Compound  Space group  Functional  Volume [Å³ per atom]
Ge5Si  No. 119  PBE  23.3